compound, space group, case, theory, density of states within about 0.2 eV of the Fermi energy [states/eV per atom]
Pt-Au-Ag compound PtAu8Ag6, R-3, "(10-11) surface plane, 11.7 Å slab", v2-sregTM, 0.279